Simulation summary

Y4N3 in R-3m; r²SCAN+rVV10; resistivity times mean free path along worst axis 138 ×10⁻¹⁶ Ω m²
ZnTe in P-3m1; r²SCAN shifted to the HSE06 gap with spin–orbit coupling; refractive index at 589 nm (across c) 3.11; refractive index at 589 nm (along c) 2.90; vs experimental value: ZnTe (F-43m): refractive index 2.7 (n_infinity, electronic long-wavelength limit); ZnTe (zincblende, F-43m): refractive index 2.8 (at 1030 nm)
Ca2FeIr4Si3 in P-4m2; r²SCAN; states at the Fermi level 0.32 per eV per atom
C17H19ClN2Ti in P-1; r²SCAN+rVV10; hole mass (at 21° from [11−1]) 26 m_e; hole mass (at 17° from b) 47 m_e
ScCoB4 in Pbam; r²SCAN; states at the Fermi level per eV per atom of its element (Sc 3d) 0.37; states at the Fermi level per eV per atom of its element (Co 3d) 0.88; states at the Fermi level per eV per atom of its element (B 2p) 0.14
K2NbO3F in I4mm; r²SCAN shifted to the HSE06 gap; refractive index at 589 nm (across c) 1.94; refractive index at 589 nm (along c) 1.82
K2Sc2Sb2O in I4/mmm; HSE06; computed least direct gap 0.45 eV; computed band gap with spin-orbit coupling 0.24 eV; computed least direct gap with spin-orbit coupling 0.24 eV
AgSbS in Pnma; r²SCAN+rVV10; electrons per atom (filled shells, Ag 4d) 9.8; band centre from the valence band top (filled shells, Ag 4d) -4.18 eV; electrons per atom (filled shells, Sb 5s) 1.7; band centre from the valence band top (filled shells, Sb 5s) -9.65 eV; electrons per atom (filled shells, Sb 5p) 3.0; band centre from the valence band top (filled shells, Sb 5p) -3.91 eV
HfTiB4 in Immm; r²SCAN; interband ε2 (0.5 eV) 29; interband ε2 (0.75 eV) 34; interband ε2 (1 eV) 35; interband ε2 (1.25 eV) 33; interband ε2 (1.5 eV) 28; interband ε2 (2 eV) 22
ZnC2S2O6F6 in R-3; HSE06; computed least direct gap 8.33 eV; computed band gap with spin-orbit coupling 8.14 eV
BaRh5As2 in Immm; r²SCAN; plasma frequency 3.33 eV; rms Fermi velocity 4.08 ×10⁵ m/s; resistivity times mean free path 19.7 ×10⁻¹⁶ Ω m²; lowest plasma frequency 2.96 eV; highest plasma frequency 3.75 eV; resistivity times mean free path along best axis 16.4 ×10⁻¹⁶ Ω m²
C7H5Cl2NO in Cc; r²SCAN+rVV10; electron mass (along b) 2.8 m_e; electron mass (at 2° from the normal to the bc plane) 8.1 m_e; electron mass (at 2° from c) 20 m_e
Cu4SiP8 in I4_1/a; r²SCAN; elastic constant (C16) -5.4 GPa
C14H24Br3CoN4 in P-1; r²SCAN+rVV10; nearest neighbours (H–C) 1.09 Å; nearest neighbours (N–C) 1.29 Å; nearest neighbours (N–Co) 1.91 Å; nearest neighbours (Co–Br) 2.39 Å; nearest neighbours (H–Br) 2.70 Å
YPd4AuAl2 in I4/mmm; r²SCAN; states at the Fermi level per eV per atom of its element (Y 4d) 0.21; states at the Fermi level per eV per atom of its element (Pd 4d) 0.13; states at the Fermi level per eV per atom of its element (Au 5d) 0.049; states at the Fermi level per eV per atom of its element (Al 3p) 0.29
Am in P6_3/mmc; r²SCAN; sizes of spin moments (with spin-orbit coupling, Am) 6.75 μB
SrCu2ZnAl in Imm2; r²SCAN; reflectance (450 nm) 62 %; reflectance (550 nm) 75 %; reflectance (633 nm) 76 %; reflectance (650 nm) 76 %
Nb3V2W3 in Immm; r²SCAN; computed band gap 0.0 eV
W6AlGe in Pm-3; r²SCAN; absorption of a small sphere in water (400 to 700 nm) 8.5 μm²/μm³; absorption of a small sphere in water (700 to 1350 nm) 4.8 μm²/μm³
La12Ga5Al in Immm; r²SCAN; states at the Fermi level 0.89 per eV per atom
MgIn2S4 in R-3m; r²SCAN+rVV10; energy above hull 38 meV/atom; cohesive energy 3.79 eV/atom; density 3.83 g/cm³; vs experimental value: MgIn2S4 (spinel, Fd-3m): density 4.132 g/cm³ (X-ray density)
C16H16N2OS in P-1; r²SCAN+rVV10; electrons per atom (filled shells, C 2p) 2.8; band centre from the valence band top (filled shells, C 2p) -4.89 eV; electrons per atom (filled shells, H 1s) 0.7; band centre from the valence band top (filled shells, H 1s) -5.65 eV; electrons per atom (filled shells, O 2p) 4.6; band centre from the valence band top (filled shells, O 2p) -3.89 eV
W3Mo5 in Amm2; r²SCAN; volume 16 Å³ per atom
Y4B3C4 in P-1; r²SCAN; absorption of a small sphere in water (400 to 700 nm) 14 μm²/μm³; absorption of a small sphere in water (700 to 1350 nm) 11 μm²/μm³